Computed values

At the HSE06@PBE level, AlGaIn2N4 (Cm) ([100] axis strained uniaxially by +1%) shows a calculated energy gap of 1.72 eV. According to HSE06, LiGaSSe (P3m1) (on the lattice of InGaSSe) has a calculated energy gap of 0.00 eV. According to HSE06, SnGeSe2 (Cmc21) (remark: doubtful: the step to a band edge, which was taken from another method's bands, may not hold here) has a calculated energy gap of 0.36 eV. According to optB86b-vdW, GaScN2 (R-3m) has a calculated energy gap of 1.45 eV.